Simulation summary

Compound  System  Theory  Remark  Result
the gas-phase reaction SiH3(OCH2CF3) → SiH2 + CF3CH2OH  -  r2SCAN-D4//PBE0-D3(BJ)  not checked against measurements; the saddle lies below the separated products  enthalpy of activation, ΔH‡, at T = 298 K for one step 306.4 kJ/mol
gas-phase reaction HfCpCl3 + cyclo[OSiH2OSiH2OSiH2OSiH2] → Hf(OSiH2OSiH2OSiH2OSiH2(cyclo[CHCHCHCHCH]))Cl3  second reactant: a molecular model of a siloxane ring of four Si; surface modeled: silica  r2SCAN-D4//ωB97X-D3(BJ)  not checked against measurements; another of the model's groups binds in the highest saddle, which may lie too low  Δ‡H at 298 K (singlet PES, referenced to separated reactants) 162.4 kJ/mol